Q: What does r²SCAN+rVV10 give for ClF3 adsorbed on bare hexagonal La2O3(0001) (molecular adsorption, coverage 0.83 nm⁻²) (remark: at best metastable, as a reacted form is lower in r2SCAN+rVV10)?
A: The shortest F-La bond length between adsorbate and surface is 2.52 Å, the shortest Cl-O bond length between adsorbate and surface is 1.86 Å and the largest Cl-F bond length change upon adsorption is 0.172 Å.